Computed values

Task: estimate the DFT (LDA) result for NbMoSe4 (niobium molybdenum selenide) (Pmma, orthorhombic) (at 2 GPa) (remark: doubtful).
Answer: density of states within about 0.4 eV of the Fermi energy 0.510 states/eV per atom

Q: What does DFT-r2SCAN give for WMoSi2C4 (P3m1) (P3m1 order with 20% unlike pairs)?
A: The density of states within about 0.4 eV of the Fermi energy is 0.367 states/eV per atom.

Task: estimate the DFT-r2SCAN result for HgBa2Ca2Zn3O8 (P4/mmm, tetragonal).
Answer: density of states within about 0.4 eV of the Fermi energy 0.121 states/eV per atom

Q: What does DFT-PBEsol give for Al4HfZrC5 (aluminum hafnium zirconium carbide) (R3m, rhombohedral) (biaxial ε∥ = +0.75%, (0001) plane)?
A: The density of states within about 0.4 eV of the Fermi energy is 0.167 states/eV per atom, the elastic strain energy is 1.945 meV per atom and the average in-plane stress (tensile positive) is 3.510 GPa.

Task: estimate the DFT-PBEsol result for RuCoNiGe6 (C2/c).
Answer: density of states within about 0.4 eV of the Fermi energy 0.452 states/eV per atom and E − E(Imm2 ordering) 0.110 meV per atom

Q: What does DFT-PBEsol give for Ti4Hf4CN7 (Amm2, orthorhombic) (at 10 GPa)?
A: The density of states within about 0.4 eV of the Fermi energy is 0.318 states/eV per atom.

Q: What does PW91 give for AlZrTaC3 (aluminum zirconium tantalum carbide) (C2, monoclinic)?
A: The density of states within about 0.4 eV of the Fermi energy is 0.181 states/eV per atom.

Task: estimate the DFT (LDA) result for W3TaS4Se4 (P3m1, trigonal) (remark: doubtful).
Answer: density of states within about 0.4 eV of the Fermi energy 0.196 states/eV per atom

Q: What does DFT (LDA) give for vanadium dioxide (I4/m, tetragonal) (at 10 GPa) (remark: doubtful: the average over energy may be far from the value at the Fermi level itself, and can even change the other way)?
A: The density of states within about 0.4 eV of the Fermi energy is 0.474 states/eV per atom and the spin polarisation of the electronic states near the Fermi level is 71.16 %.

Q: What does DFT-PBE give for intermetallic RuCuAl2 (Cmmm, orthorhombic)?
A: The density of states within about 0.4 eV of the Fermi energy is 0.310 states/eV per atom.

Task: estimate the DFT (LDA) result for intermetallic PtHgIn (P3m1, trigonal) (ordering with P3m1 symmetry, 33% of pairs unlike).
Answer: density of states within about 0.4 eV of the Fermi energy 0.389 states/eV per atom

Q: What does DFT-PBEsol give for RuCo2NiSi8 (P2/m) (-3.6% biaxial strain in the (100) plane)?
A: The density of states within about 0.4 eV of the Fermi energy is 0.354 states/eV per atom.